Computed values

crystal; space group; theory; electron effective mass m* [m₀]
ScAl3Te6; R3; r²SCAN; 0.39